Q: What does r2SCAN+rVV10 give for Ba4SbAs2 [I-42d]?
A: The quadrupole coupling size (Sb) is 19.7 MHz, the highest NQR line (Sb) is 5.91 MHz, the field gradient Vzz (As) is -3.36 ×10²¹ V/m², the field gradient's asymmetry (As) is 0.21, the quadrupole coupling size (As) is 25.3 MHz and the highest NQR line (As) is 12.7 MHz.

Q: What does r2SCAN+rVV10 give for C8H6Br2CuN2 [C2/m]?
A: The quadrupole coupling size (N) is 2.90 MHz and the highest NQR line (N) is 2.45 MHz.

Q: What does r²SCAN give for ordered Pd7In0.5Ga0.5 [P4/mmm]?
A: The quadrupole coupling size (Ga) is 6.64 MHz and the highest NQR line (Ga) is 3.32 MHz.

Task: estimate the r²SCAN result for LaCoPdGe2 [I-4m2].
Answer: quadrupole coupling size (Co) 10.4 MHz, highest NQR line (Co) 2.24 MHz, field gradient Vzz (Pd) 0.39 ×10²¹ V/m², field gradient's asymmetry (Pd) 0.02, quadrupole coupling size (Pd) 6.25 MHz and highest NQR line (Pd) 1.87 MHz

Q: What does r2SCAN+rVV10 give for CsLa2CuSeS3 [Cmcm]?
A: The quadrupole coupling size (La) is 13.4 MHz, the highest NQR line (La) is 2.87 MHz, the field gradient Vzz (Cu) is -1.60 ×10²¹ V/m², the field gradient's asymmetry (Cu) is 0.10, the quadrupole coupling size (Cu) is 8.49 MHz and the highest NQR line (Cu) is 4.25 MHz.

Task: estimate the r²SCAN result for caustic potash (KOH) [Cmc2_1].
Answer: quadrupole coupling size (O) 7.49 MHz, highest NQR line (O) 2.25 MHz, field gradient Vzz (H) 3.90 ×10²¹ V/m², field gradient's asymmetry (H) 0.00, quadrupole coupling size (H) 0.269 MHz and highest NQR line (H) 0.202 MHz

Task: estimate the r²SCAN result for TiNbGeC [P-6m2].
Answer: quadrupole coupling size (Nb) 13.4 MHz, highest NQR line (Nb) 2.23 MHz, field gradient Vzz (C) 0.08 ×10²¹ V/m² and field gradient's asymmetry (C) 0.00

Q: What does r²SCAN give for VCr2Si6 [C222]?
A: The quadrupole coupling size (Cr) is 8.73 MHz and the highest NQR line (Cr) is 4.37 MHz.

Q: What does r²SCAN give for NbB [Pnma]?
A: The quadrupole coupling size (B) is 0.372 MHz and the highest NQR line (B) is 0.198 MHz.

Q: What does r2SCAN+rVV10 give for Ba2In2As2P [C2/m]?
A: The quadrupole coupling size (In) is 95.4 MHz, the highest NQR line (In) is 15.6 MHz, the field gradient Vzz (As) is -16.8 ×10²¹ V/m², the field gradient's asymmetry (As) is 0.26, the quadrupole coupling size (As) is 126 MHz and the highest NQR line (As) is 63.8 MHz.

Task: estimate the r2SCAN+U result for LiNiPtO4 [Imma].
Answer: quadrupole coupling size (Ni) 19.4 MHz and highest NQR line (Ni) 9.89 MHz

Q: What does r²SCAN give for Ti3Pd2Al2 [R-3m]?
A: The quadrupole coupling size (Al) is 6.68 MHz and the highest NQR line (Al) is 2.00 MHz.

Task: estimate the r²SCAN result for Rb2CdSnO4 [I-4].
Answer: quadrupole coupling size (O) 5.33 MHz and highest NQR line (O) 1.57 MHz

Q: What does r²SCAN give for CuNiS2 [Cmc2_1]?
A: The quadrupole coupling size (Ni) is 6.32 MHz and the highest NQR line (Ni) is 3.32 MHz.

Q: What does r2SCAN+U give for cubic perovskite rubidium cobalt trifluoride?
A: The quadrupole coupling size (Co) is 94.3 MHz, the highest NQR line (Co) is 20.2 MHz, the field gradient Vzz (F) is 9.57 ×10²¹ V/m² and the field gradient's asymmetry (F) is 0.15.

Q: What does r2SCAN+rVV10 give for KNaIrBr6 [P312]?
A: The quadrupole coupling size (Na) is 1.07 MHz, the highest NQR line (Na) is 0.535 MHz, the field gradient Vzz (Br) is 44.6 ×10²¹ V/m², the field gradient's asymmetry (Br) is 0.13, the quadrupole coupling size (Br) is 333 MHz and the highest NQR line (Br) is 167 MHz.

Task: estimate the r²SCAN result for HfZrTiNi4As4 [Pm].
Answer: quadrupole coupling size (Zr) 23.6 MHz, highest NQR line (Zr) 6.25 MHz, field gradient Vzz (Ti) -2.21 ×10²¹ V/m², field gradient's asymmetry (Ti) 0.39, quadrupole coupling size (Ti) 13.2 MHz and highest NQR line (Ti) 2.79 MHz

Q: What does r²SCAN give for NiIr2Cu [P4mm]?
A: The quadrupole coupling size (Cu) is 4.21 MHz and the highest NQR line (Cu) is 2.11 MHz.

Q: What does r²SCAN give for LaMg2Ga6 [P6/mmm]?
A: The quadrupole coupling size (Mg) is 1.56 MHz, the highest NQR line (Mg) is 0.467 MHz, the field gradient Vzz (Ga) is -6.59 ×10²¹ V/m², the field gradient's asymmetry (Ga) is 0.75, the quadrupole coupling size (Ga) is 27.2 MHz and the highest NQR line (Ga) is 14.8 MHz.

Q: What does r²SCAN give for La3HfP5 [P6_3/mcm]?
A: The quadrupole coupling size (Hf) is 895 MHz and the highest NQR line (Hf) is 192 MHz.

Q: What does r²SCAN give for Ba3LaRhO6 [R-3c]?
A: The quadrupole coupling size (La) is 197 MHz, the highest NQR line (La) is 42.2 MHz, the field gradient Vzz (Rh) is 2.63 ×10²¹ V/m², the field gradient's asymmetry (Rh) is 0.00, the field gradient Vzz (O) is 8.90 ×10²¹ V/m² and the field gradient's asymmetry (O) is 0.18.

Task: estimate the r²SCAN result for Ti3TaC2 [R-3m].
Answer: quadrupole coupling size (Ta) 167 MHz and highest NQR line (Ta) 35.8 MHz

Q: What does r²SCAN give for TiFe6Al [P4/mmm]?
A: The quadrupole coupling size (Al) is 0.509 MHz and the highest NQR line (Al) is 0.153 MHz.

Q: What does r²SCAN give for CaCoN3 [Pmma]?
A: The quadrupole coupling size (Co) is 64.4 MHz and the highest NQR line (Co) is 13.5 MHz.